anatase TiO₂, diffusion of interstitial copper, charge state +2, unpaired electrons: 1 / r2SCAN (remark: this method missed its lab check) / migration barrier (in all three dimensions) 0.91 eV
TaTe4 (space group P4/mcc), (210) surface, ending in Te over Te, half a plane of Te and Te / r²SCAN+rVV10 / work function 4.21 eV
WO₈P₂ (space group C2/m) / HSE06 / calculated layer band gap 3.69 eV
NaAlTe2 (space group I4/mcm), (110) surface, ending in half a plane of Na over Te, from the bulk band edges / r²SCAN+rVV10 / electron affinity 2.35 eV
B2 AlRu, V at infinite dilution / r2SCAN (remark: it replaces Al; with a chemical potential of -1.42 eV for the replaced atom) / heat of solution from its element -1.56 eV
ordered LiTa₀.₁₂₅Nb₀.₈₇₅O₃ (space group R3), tantalum vacancy (VTa) / r²SCAN with HSE06 band edges (remark: further charges may be stable) / unpaired electrons (charge +3) 2 / unpaired electrons (charge +2) 1 / unpaired electrons (charge 0) 1 / unpaired electrons (charge -5) 0.00
ordered AgIn₀.₅Al₀.₅Se₂ (space group I4̄), magnesium incorporated on the aluminum sublattice (MgAl), under the most favorable growth conditions for the defect / r²SCAN+rVV10 with HSE06 band edges / formation energy with Fermi level at valence band top (charge 0) 1.19 eV / formation energy with Fermi level at valence band top (charge -1) 1.30 eV
YSe₂ (space group P2₁/c), (100)-oriented surface, terminated by half a layer of Se, with Y beneath, from the bulk band edges / r2SCAN / electron affinity 5.50 eV
2H-WSe2 (space group P63/mmc), B on W's site / r²SCAN+rVV10 with HSE06 band edges (remark: further charges may be stable) / transition level above valence band (0/-1) 0.61 eV / transition level below conduction band (0/-1) 0.89 eV
HfO₂ (space group Pca2₁), nitrogen incorporated on the oxygen sublattice (NO), site 4a: 0.13 0.43 0.36 / r²SCAN with HSE06 band edges (remark: further charges may be stable) / unpaired electrons (charge +3) 0.00 / unpaired electrons (charge +2) 1 / unpaired electrons (charge 0) 1 / unpaired electrons (charge -1) 0.00
alpha-quartz SiO₂, arsenic-fluorine pair (As_Si–Fᵢ) / PBE0 (remark: F_i can rearrange into a lower defect) / binding energy (positive if they attract) (As_Si(+1) + F_i(0) → As_Si–F_i(+1)) 0.01 eV / binding energy (positive if they attract) (As_Si(+1) + F_i(-1) → As_Si–F_i(0)) 1.85 eV
TiSiO4 (space group F-43m), (110) surface, ending in O over TiSiO2 / r2SCAN / filled surface states above valence top 0.96 eV / empty surface states below conduction bottom 0.13 eV / tensile surface stress averaged over directions -0.5 N/m
Al₂AuPtTi₂ (space group P6̄m2), (101̄0)-oriented surface, PtAl-terminated, with 2 Ti beneath / r2SCAN / work function 4.89 eV
PdF₄ (space group Fdd2), oxygen incorporated on the fluorine sublattice (OF), 16b site (0.11, 0.09, 0.26), in equilibrium with the compound's decomposition products / r²SCAN with HSE06 band edges / formation energy with Fermi level at valence band top (charge +1) 1.76 eV / formation energy with Fermi level at valence band top (charge 0) 2.29 eV / formation energy with Fermi level at valence band top (charge -1) 4.88 eV
ordered CdSe₀.₇₅S₀.₂₅ (space group Pmn2₁) / r²SCAN+rVV10 / energy above hull 2 meV/atom / cohesive energy 2.80 eV/atom / density 5.42 g/cm³
α-Ge₃N₄, (101̄0)-oriented surface, Ge-terminated, with Ge and 2 N beneath, from the bulk band edges / r2SCAN / electron affinity 3.33 eV
CuAg₂AsSe₄ (space group I4̄), silver vacancy (VAg), Wyckoff position 2a at (0, 0, 0), chemical potentials most favourable to the defect / r²SCAN+rVV10 with HSE06 band edges / formation energy with Fermi level in mid gap 0.10 eV
CaCuSb (space group P63/mmc), Sn on Sb's site / HSE06 / transition level above valence band (0/-1) 0.00 eV / transition level below conduction band (0/-1) 0.29 eV
Ca₂NF (space group Fd3̄m), lithium incorporated on the calcium sublattice (LiCa) / r²SCAN with HSE06 band edges (remark: further charges may be stable) / unpaired electrons (charge 0) 1 / unpaired electrons (charge -1) 0.00
CuFeSb (space group P4/nmm), (001)-oriented surface, Sb-terminated, with Cu beneath / r2SCAN / surface energy 0.46 J/m²
Sr2Bi2O5 (space group P21/m), Bi vacancy, site 2e at 0.62 0.25 0.04, in the growth that favours it most / r²SCAN with HSE06 band edges / formation energy with Fermi level in mid gap 2.64 eV
ZnGa2O4 (space group Imma), Si on Ga's site, site 4e at 0 0.25 0.63, in the growth that favours it most / r²SCAN with HSE06 band edges / formation energy with Fermi level in mid gap -0.29 eV
ordered Mg₀.₂₅Cd₀.₇₅S (space group P4̄3m), (210)-oriented surface, terminated by half a layer of Cd, with half a layer of S, Mg (out of MgCd) and 2 S beneath, from the bulk band edges / r²SCAN+rVV10 / electron affinity 3.96 eV
As₂O₅ (space group P4₁2₁2), sulfur incorporated on the oxygen sublattice (SO), 8b site (0.02, 0.76, 0.67) / r²SCAN with HSE06 band edges / unpaired electrons (charge +1) 1 / unpaired electrons (charge 0) 0.00